crystal, symmetry, system, theory, remark, result, measured
BAs, Fmm2, "sheet, 3 layers", rVV10, -, electron affinity 4.40 eV, -
Si4C, I-4m2, "Sb substituting for Si (site 5 of 5), 12.5% Sb", PBEsol, -, density of states within about 0.4 eV of the Fermi level 0.219 states/eV per atom, -
Pt₂ZnCoO₄, P2/m, "phosphorus at the oxygen position (next to 1 Co, 1 Pt and 2 Zn), 1 of 16 replaced", WC, doubtful, density of states within about 0.4 eV of the Fermi level 0.462 states/eV per atom, -
W₆RhPt, P4/mmm, "gallium at the platinum position, 1 of 4 replaced", PBEsol, -, substitution energy 0.52 eV, -
sphalerite zinc telluride, -, "(110)-oriented surface, 4.4 Å thick layer", PBE, -, electron affinity 3.09 eV, "ZnTe (cubic, F-43m): electron affinity 3.53 eV (298 K)"
B19 TiPt, Pmma, "neutral platinum-on-titanium antisite, 32-atom host supercell", PBE, -, density of states within about 0.4 eV of the Fermi level 0.973 states/eV per atom, -
ZrSnSe₄, P2/m, "two-dimensional structure, 1 monolayer", LDA, -, cleavage energy 0.22 J/m², -
L12 hafnium trialuminide, Pm-3m, "(111)-oriented surface, 21.1 Å thick layer", r2SCAN, -, work function 4.41 eV, -
PdIr, R-3m, "(10-11) surface, 7.1 Å film", r2SCAN, doubtful: it includes the strain energy of another functional's geometry, surface energy 2.11 J/m², -
Al7Te10, R32, "Si substituting for Al (site 3 of 3), 1 in 14", PBEsol, -, substitution energy 1.66 eV, -
WTiO₄, I-4m2, "(100)-oriented surface, 7.9 Å thick layer", PBEsol+U, doubtful: it includes the strain energy of another functional's geometry, surface energy 1.07 J/m², -
Mg₄Zn₃O₇, C2/m, "(100)-oriented surface, 9.5 Å thick layer", r²SCAN+D3(BJ)-ATM, -, calculated smallest direct gap 3.047 eV, -
Fe₄Ni, C2/m, -, PBEsol, -, volume 10.9 Å³ per atom, -
ordered Sc₀.₆In₀.₄N, R-3m, "neutral missing scandium atom (site 1 of 2), 30-atom host supercell", PBE, -, mean outward shift of the defect site's first shell of neighbours 0.165 Å; largest shift of a host atom 0.176 Å, -
Sc2GaN3, Immm, "(010) surface, 6.7 Å film", revPBE, -, electron affinity 2.97 eV, -
Bi₃SbTe₆, Cm, -, PBE+D3(BJ), -, mean spacing of the layers 10.04 Å, -
ordered Cd₀.₅Zn₀.₅Se₀.₅Te₀.₅, R3m, "neutral zinc-on-tellurium antisite, 28-atom host supercell", PBE+D4, "doubtful: the moment doesn't fit the electron count, so bands are partly filled on this k-mesh", net spin moment of the cell 1.121 μB; largest spin moment on one atom 0.102 μB, -
orthorhombic platinum monogermanide, -, "(010)-oriented surface, 3.7 Å thick layer", LDA, -, work function 5.24 eV, -
SrFe₂As₂ (Sr-122), I4/mmm, "(101)-oriented surface, 7.4 Å thick layer", PBEsol, "doubtful: the average over energy may be far from the value at the Fermi level itself, and can even change the other way", density of states within about 0.2 eV of the Fermi level 0.945 states/eV per atom, -
ordered W₀.₅Mo₀.₅N, P3m1, "(11-20)-oriented surface, 8.7 Å thick layer", PBEsol, -, mean distance to the nearest neighbour 1.981 Å; distance between the film's outermost nuclei 7.590 Å; shortest distance between two atoms 1.927 Å, -
Ge₂N₂O, Cmc2₁, -, HSE06@PBE, -, calculated smallest direct gap 3.998 eV, -
wurtzite InP, P63mc, "(10-10) surface, 3.6 Å film", HSE06@PBE, -, ionization energy 5.74 eV, InP (F-43m): ionisation energy 5.7 eV (sum of gap and electron affinity)
ScGaO3, R3c, -, HSE06, -, calculated band gap 5.30 eV, -
InGaS₃, R3c, -, PET-OMAD-S (machine-learned potential), -, volume 19.9 Å³ per atom, -
Pb2SnS2Se, P3m1, "(11-20) surface, 4.3 Å film", r2SCAN, -, ionization energy 4.82 eV, -
YAlO3, -, "(11-20) film, about 8 Å thick (on the ordered crystal's own axes), with Se for the outermost O", r2SCAN, -, electron affinity 4.27 eV, -
Zn₆Se₃TeS₂, P2, -, Stillinger-Weber (force field), doubtful: it relaxed to a cell whose proportions differ from the given one's by over 8%, volume 21.4 Å³ per atom, -
ordered Sn₀.₂₅Ge₀.₇₅O₂, C222, -, rigid-ion Morse (force field), -, energy of mixing from SnO2 and GeO2 in the I41/amd structure 23.18 meV/atom, -
ordered Ge₀.₅Si₀.₅O₂, C222₁, -, r2SCAN, -, static dielectric constant 4.6, -
B2 rhodium aluminide, -, "(110)-oriented surface, 12.7 Å thick layer", PBE, -, mean distance to the nearest neighbour 2.553 Å; distance between the film's outermost nuclei 10.77 Å; shortest distance between two atoms 2.500 Å, -
MgPb₂SSe₂, P-3m1, "neutral interstitial hydrogen, relative to the pure elements, supercell of 24 atoms", r2SCAN, doubtful, formation energy 1.90 eV, -
SnSi4C5, P3m1, "neutral C interstitial, 30-atom cell", PBEsol, -, largest shift of a host atom 0.615 Å, -